First-principles data

crystal & space group & system & functional & frequency below which heat is carried (50%) [cm-1] & frequency below which heat is carried (90%) [cm-1] \\
\hline
kesterite-type copper magnesium tin selenide & - & evaluated at temperature T = 300 K & r2SCAN meta-GGA & 25 & 63 \\
Ca2Pb & Pnma & at 600 K & r2SCAN meta-GGA & 28 & 104 \\
MgZn₂As₂O₈ & P2₁/c & evaluated at temperature T = 300 K & r2SCAN meta-GGA & 50 & 194 \\
HfMgN₂ & Pnma & evaluated at temperature T = 600 K & r2SCAN meta-GGA & 61 & 141 \\
AlGaCu₂O₄ & P-3m1 & evaluated at temperature T = 600 K & r2SCAN meta-GGA & 81 & 341 \\
CuScSnS4 & Imma & at 300 K & r2SCAN meta-GGA & 39 & 105 \\
TmFeO3 & Pnma & at 300 K & r²SCAN+U & 59 & 248 \\
ferrous sulfide & Cmme & evaluated at temperature T = 600 K & r²SCAN+rVV10 & 61 & 134 \\
B2 cesium bromide & - & evaluated at temperature T = 300 K & r²SCAN+rVV10 & 36 & 66 \\
SrCaCu2F8 & I-4 & at 300 K & r2SCAN meta-GGA & 47 & 170 \\
CaHfS3 & Pnma & at 600 K & r2SCAN meta-GGA & 44 & 133 \\
Zn3In2Te6 & R3 & at 600 K & r²SCAN+rVV10 & 24 & 51 \\
Bi2In4S9 & P21/m & at 300 K & r²SCAN+rVV10 & 40 & 144 \\
Cu2HgSnTe3Se & Cm & at 300 K & r²SCAN+rVV10 & 21 & 73 \\
RhCrBr₆ & C2 & evaluated at temperature T = 600 K & r²SCAN+U+rVV10 & 39 & 104 \\
Ti₈GeSi₇ & P-1 & evaluated at temperature T = 600 K & r2SCAN meta-GGA & 88 & 204 \\